Calculations on Na3Li2I3Br2 [I4/mmm] with r2SCAN+rVV10 shifted to the HSE06 gap yield a real part of the refractive index at 589 nm with the electric field perpendicular to c of 1.84 and a RI at 589 nm (along c) of 1.83. With r2SCAN+rVV10 shifted to the HSE06 gap, we obtain for C$_{12}$H$_{14}$Cl$_{4}$N$_{2}$O$_{2}$U [P$\bar{1}$, #2] a n at 589 nm along the indicatrix axis 41° from the crystallographic c axis of 1.62, an index of refraction at 589 nm along a principal axis tilted 31° from b of 1.81 and a RI at 589 nm (vibration direction 48° from a) of 1.86. With r2SCAN+rVV10 shifted to the HSE06 gap, we obtain for Cu(OH)F [P2$_{1}$/c, #14] a RI at 589 nm (vibration direction 4° from a) of 1.64, a refractive index along the b axis at 589 nm of 1.73 and a n (λ = 589 nm, E nearly ⊥ ab) of 1.74. With r2SCAN+rVV10 shifted to the HSE06 gap, we obtain for C$_{13}$H$_{11}$N$_{3}$OS [P$\bar{1}$, #2] a n at 589 nm along the indicatrix axis 28° from the crystallographic c axis of 1.68, a RI at 589 nm (vibration direction 41° from a) of 1.94 and an index of refraction at 589 nm along a principal axis tilted 14° from b of 2.03.